1. W₂IrAg in Pmmm, orthorhombic: optB88-vdW computed band gap 0.00 eV
2. CuAlGaS3Br in Cm, +4.5% shear strain between [001] and [010]: AM05 computed band gap 1.16 eV
3. Mg3YCu4 in P4/mmm: HSE06 computed band gap 0.00 eV
4. Sc₂HfN₃ in I4/mmm, tetragonal: HSE06 computed band gap 0.00 eV
5. CuInSiS₄ in I4̄, tetragonal, biaxially strained by -1% in the (001) plane: HSE06 computed band gap 2.84 eV
6. MgIn₃ in I4/mmm, tetragonal, same cell size and shape as TiIn₃: HISS computed band gap 0.00 eV
7. Ga₄NAs₂Sb in I4̄2m, tetragonal, at 1.5 GPa: HSE06 computed band gap 1.12 eV
8. CsTaOBrF3 in P1: vdW-DF3-opt1 computed band gap 3.13 eV
9. RbCsBr₂ in R3̄m, rhombohedral: r2SCAN0+SOC computed band gap 6.28 eV
10. palmierite-type Ba₃Nb₂O₈ in R3̄m, rhombohedral, biaxially strained by -2% in the (101̄0) plane: HSE06 computed band gap 6.17 eV
11. HfTi₂Os₃Al₆ in Imm2, orthorhombic: TASK computed band gap 0.73 eV
12. MgHg₂ZnTe₄ in P3m1, trigonal, same cell size and shape as CdHg₂ZnTe₄: evGW0@r2SCAN computed band gap 0.84 eV